DFT results

HSE06+D3(BJ) gives C13H9NSe (space group P212121) (at 1 GPa) a calculated E_gap of 3.15 eV. DD-PBE0 predicts that Cs3SO4H (space group P-43m) (+1% [111] uniaxial strain) has a calculated E_gap of 5.55 eV. mBEEF predicts that GeSi5 (space group C222) has a calculated E_gap of 0.89 eV. HSE predicts that Ge7Si (space group P-4m2) has a calculated E_gap of 0.88 eV. GGA-PBEsol gives Co3Ru3WTi (space group P-4m2) ((100) biaxial strain, ε = +2%) a calculated E_gap of 0.00 eV. GGA-PBEsol predicts that CdMg3F8 (space group Cmmm) ((100) biaxial strain, ε = +1.5%) has a calculated E_gap of 4.77 eV. sX-LDA gives C23H11F5O2S2 (space group P-1) (under an applied pressure of 1 GPa) a calculated E_gap of 1.74 eV. HSE12s+SOC gives dihafnium sulfide (Hf2S) (space group P6_3/mmc) (-2.4% [1-100] uniaxial strain) a calculated E_gap of 0.00 eV. DFT-LDA predicts that InBi2S4I (space group C2/m) has a calculated E_gap of 1.36 eV. MN12-SX gives InCs2Cl5 (space group P4/mmm) (+0.5% [100] uniaxial strain) a calculated E_gap of 3.81 eV. GGA-PBEsol predicts that Sn2AgNi3Sb (space group Cm) ((100) in-plane biaxial strain of +3%, no out-of-plane cell relaxation) has a calculated E_gap of 0.00 eV. HISS gives C7H5NS5 (space group P-1) (-1.5% [100] uniaxial strain) a calculated E_gap of 1.93 eV. evGW0@PBEsol gives Pb3SeTe2 (space group P-3m1) a calculated E_gap of 1.02 eV. HSE predicts that TiNb3C2Ge2 (space group P3m1) has a calculated E_gap of 0.00 eV. r2SCANh predicts that MgPbP2 (space group I-42d) (+2.4% uniaxial strain along [001], other dimensions held) has a calculated E_gap of 1.11 eV. TASK gives As4Te3S3 (space group Cm) a calculated E_gap of 1.07 eV. In the lab, unstrained Pb3O4 (red lead, P42/mbc) shows a band gap of 2.14 eV. HSE predicts that Pb3O4 (space group P42/mbc) (+2% biaxial strain in the (100) plane, other dimensions held) has a calculated E_gap of 2.05 eV. M06-HF gives Cs2Rb2KCuBi2 (space group R-3m) a calculated E_gap of 4.73 eV. HSE06@PBE gives InGa3Al2N6 (space group R3) (-3% biaxial strain in the (11-20) plane, other dimensions held) a calculated E_gap of 3.60 eV. DD-r2SCANH gives CdI3 (space group C2) ((100) biaxial strain, ε = +0.8%) a calculated E_gap of 3.48 eV. r²SCAN gives HgSnPb2Te4 (space group P2/m) a calculated E_gap of 0.00 eV. WC gives Pd2YP2 (space group P4/nmm) a calculated E_gap of 0.00 eV. DD-RSH-CAM predicts that C7H7BrN2S (space group P-1) (under an applied pressure of 2 GPa) has a calculated E_gap of 5.58 eV. r²SCAN gives SrBaGe4 (space group P2/m) a calculated E_gap of 0.00 eV.